DFT (r2SCAN) predicts that the 77° (9 -5 -4 -3)/(-3 8 -5 -7) asymmetric GB in hcp Ru (remark: not checked against measurements) has a grain boundary energy of 1.85 J/m².
one-shot HSE06 on r2SCAN+rVV10 orbitals and geometries predicts that a freestanding (101)-oriented tetragonal ZrO2 (P42/nmc) thin film with a thickness of 2 cation layers (3.6 x 3.6 x 5.2 Å reference cell for hkl, uncovered surfaces) (remark: not checked against measurements; the k-mesh can miss a band edge) has an electron affinity (from the bulk band edge, mean of both faces) of 2.54 eV.